First-principles data

Within DFT (PBE), a free-standing 2D crystal of WMo2S2Se4 is found to have an IP of 5.41 eV. Within DFT (PBE), the (001) surface of RuPdSi2 (space group P21) (4.7 Å film) is found to have an IP of 4.86 eV.